DFT results

Compound; Case; Method; Remark; Result
native cobalt oxide, modelled as wurtzite CoO(0001) with 5.7 bridging OH/nm²; "reaction O-H* + Ru(tmm)(CO)3 → O-Ru(CO)3(tmm·H)* (Ru(tmm)(CO)3 = tricarbonyl(trimethylenemethane)ruthenium) at a full inhibitor layer of butylphosphonic acid (bound by BuPO3H2 → PC4H10O3* + H*; 2.8 per nm²), 1.40 nm² cell, gas at 10 Pa"; transition-state theory on HSE06-D3(BJ)//r2SCAN+rVV10; "not checked against measurements; a higher saddle may lie on the way; a product has no bond to the surface, and might desorb; a surface atom is drawn up, over an unknown barrier; an unconfirmed saddle; other bonds change too; the true top may be higher; with estimated vibrations"; log10 of the reverse rate constant in s⁻¹ (250 °C) 6.3
bare Ru(0001) slab; "reaction Ru(tmm)(CO)3 → Ru(tmm)(CO)2* + CO* (Ru(tmm)(CO)3 = tricarbonyl(trimethylenemethane)ruthenium) at a full inhibitor layer of dichlorodimethylsilane (bound by SiMe2Cl2 → SiC2H5Cl2* + ½ H2; 2.5 per nm²), less one molecule per cell,, 1.57 nm² cell, gas at 10 Pa"; transition-state theory on optB88-vdW//r2SCAN+rVV10; "not checked against measurements; the inhibitors move aside, over an unknown barrier; with estimated vibrations"; "log10 of the reverse rate constant in s⁻¹ (250 °C) 12.0; log10 of the reaction probability per collision (250 °C) 0.0"
amorphous Al2O3 with 7.2 OH per nm²; "reaction O-H* + ZnEt2 → O-ZnEt* + C2H6 (ZnEt2 = diethylzinc) at a full inhibitor layer of aniline (bound by aniline + OH* → C6H6N* + H2O; 4.5 per nm²), less one molecule per cell,, 1.11 nm² cell, gas at 10 Pa"; transition-state theory on optB88-vdW//r2SCAN+rVV10; "not checked against measurements; one patch of a glass that a learned potential made; the slab has a lower form; with estimated vibrations"; "log10 of the reverse rate constant in s⁻¹ (250 °C) -4.2; log10 of the reaction probability per collision (250 °C) -9.0"
bare TiN(100); "reaction [C7H8N]* + MoCl5 → Cl* + [C7H8N]MoCl4* at a full inhibitor layer of p-toluidine (bound by toluidine → C7H8N* + ½ H2; 5.6 per nm²), less one molecule per cell,, 1.78 nm² cell, gas at 10 Pa"; transition-state theory on optB88-vdW//r2SCAN+rVV10; "not checked against measurements; each molecule is taken to wait as the bound ion; from a constrained structure, not a true saddle; in the adsorbed product the ligand only bridges to the surface; the top may be a constrained point on the way into the layer; the top of the way in, as none of the reaction's own was located; with estimated vibrations"; log10 of the reverse rate constant in s⁻¹ (400 °C) 2.4